crystal; symmetry; case; method; result; lab value
zinc-blende mercury(II) telluride; -; uniaxial [110] strain of -1.6%; MACE-MPA-0 (machine-learned potential); frequency of the lowest Γ-point optical mode (negative values denote imaginary frequencies) 95.63 1/cm; -
MoSc3N; Pm-3m; -; GGA-PBEsol; frequency of the lowest Γ-point optical mode (negative values denote imaginary frequencies) 136.5 1/cm; -
InScY2N4; R3m; -; GGA-PBEsol; "frequency of the lowest Γ-point optical mode (negative values denote imaginary frequencies) 91.70 1/cm; average ε_∞ 10.09; long-wavelength index of refraction (isotropic average) 3.176"; -
Ni5Pt4Fe3; Pmmm; -; EAM (force field); frequency of the lowest Γ-point optical mode (negative values denote imaginary frequencies) 67.23 1/cm; -
Cr4ZrMo3N8; Cm; -; PET-OMat-S (machine-learned potential); frequency of the lowest Γ-point optical mode (negative values denote imaginary frequencies) 127.7 1/cm; -
B2 caesium iodide; -; (110) biaxial strain, ε = -1.2%; GGA-PBE; "frequency of the lowest Γ-point optical mode (negative values denote imaginary frequencies) 45.06 1/cm; average ε_∞ 3.227; long-wavelength index of refraction (isotropic average) 1.796"; unstrained CsI (Pm-3m): electronic permittivity 3.07, refractive index 1.7 (approximate)
Ge3C; P3m1; -; GGA-PBEsol; frequency of the lowest Γ-point optical mode (negative values denote imaginary frequencies) 64.16 1/cm; -
palladium diarsenide (PdAs2); Pa-3; -; r²SCAN; frequency of the lowest Γ-point optical mode (negative values denote imaginary frequencies) 99.12 1/cm; -
2H-gallium monoarsenide; -; biaxially strained by +2.4% in the (0001) plane, cell otherwise fixed; Tersoff (force field); frequency of the lowest Γ-point optical mode (negative values denote imaginary frequencies) 98.50 1/cm; -
CdI2-type MgBr2; P-3m1; -0.5% biaxial strain in the (0001) plane; PET-MAD-S 1.6+D3(BJ) (machine-learned potential); frequency of the lowest Γ-point optical mode (negative values denote imaginary frequencies) 98.39 1/cm; -
wurtzite cadmium(II) selenide; P63mc; uniaxial [0001] strain of -1%; GGA-PBEsol; frequency of the lowest Γ-point optical mode (negative values denote imaginary frequencies) 32.33 1/cm; -
GeSi3; P2/m; +1% uniaxial strain along [100], other dimensions held; Tersoff (force field); frequency of the lowest Γ-point optical mode (negative values denote imaginary frequencies) 132.3 1/cm; -
Ge3S2Se; I4/mmm; -; PET-MAD-S 1.6 (machine-learned potential); frequency of the lowest Γ-point optical mode (negative values denote imaginary frequencies) -140.2 1/cm; -
AlInSb2; P-4m2; uniaxial [100] strain of +0.5%; PET-MAD-S 1.6 (machine-learned potential); frequency of the lowest Γ-point optical mode (negative values denote imaginary frequencies) 48.93 1/cm; -
Ni2HfSnO6; R3; -; PET-OMat-S (machine-learned potential); frequency of the lowest Γ-point optical mode (negative values denote imaginary frequencies) 126.3 1/cm; -
mercury(II) sulfide (HgS); P63mc; -; LDA; frequency of the lowest Γ-point optical mode (negative values denote imaginary frequencies) 22.69 1/cm; -
AlNaCs2Cl6; Fm-3m; -; GGA-PBEsol; "frequency of the lowest Γ-point optical mode (negative values denote imaginary frequencies) 51.28 1/cm; average ε_∞ 2.945; long-wavelength index of refraction (isotropic average) 1.716; birefringence n_∥ − n_⊥ relative to the optic axis 0.000"; -
Mg3SeTe2; Imm2; biaxially strained by +2.25% in the (010) plane, cell otherwise fixed; GGA-PBEsol; frequency of the lowest Γ-point optical mode (negative values denote imaginary frequencies) 52.59 1/cm; -
Bi6Te5Se; P3m1; -; PET-OMAD-S+D3(BJ) (machine-learned potential); frequency of the lowest Γ-point optical mode (negative values denote imaginary frequencies) 24.34 1/cm; -
Sn2GeZnO4; -; 2D form; MACE-MPA-0 (machine-learned potential); frequency of the lowest Γ-point optical mode (negative values denote imaginary frequencies) -122.3 1/cm; -
In2Ni; Fm-3m; -; r²SCAN; frequency of the lowest Γ-point optical mode (negative values denote imaginary frequencies) 139.2 1/cm; -
zinc-blende SiGe; F-43m; biaxially strained by +1.5% in the (001) plane, cell otherwise fixed; SevenNet-0 (machine-learned potential); frequency of the lowest Γ-point optical mode (negative values denote imaginary frequencies) 324.5 1/cm; -
Sr2AgAuP2; P-6m2; -; PET-OMat-S (machine-learned potential); frequency of the lowest Γ-point optical mode (negative values denote imaginary frequencies) 61.58 1/cm; -
Mg5STe4; R3m; -; SevenNet-l3i5 (machine-learned potential); frequency of the lowest Γ-point optical mode (negative values denote imaginary frequencies) 27.68 1/cm; -
Mo2ZrN3; P6322; -; LDA; frequency of the lowest Γ-point optical mode (negative values denote imaginary frequencies) 126.9 1/cm; -
In2YN3; P-3m1; -; GGA-PBE; frequency of the lowest Γ-point optical mode (negative values denote imaginary frequencies) 93.20 1/cm; -
MgSe2; I4/mmm; -; PBE+D3(BJ); frequency of the lowest Γ-point optical mode (negative values denote imaginary frequencies) -107.0 1/cm; -
antimony(III) iodide (SbI3); -; 2D form; r²SCAN; frequency of the lowest Γ-point optical mode (negative values denote imaginary frequencies) 27.29 1/cm; -
MgLu2O4; I4/mmm; -; SevenNet-l3i5 (machine-learned potential); frequency of the lowest Γ-point optical mode (negative values denote imaginary frequencies) -149.0 1/cm; -
cubic perovskite caesium calcium chloride; -; (110) biaxial strain, ε = +3%; LDA; frequency of the lowest Γ-point optical mode (negative values denote imaginary frequencies) 33.08 1/cm; -
Fe2ScAlO6; R3; -; PET-OMat-S (machine-learned potential); frequency of the lowest Γ-point optical mode (negative values denote imaginary frequencies) 185.2 1/cm; -
Al2NP; R3m; -; LDA; frequency of the lowest Γ-point optical mode (negative values denote imaginary frequencies) 154.1 1/cm; -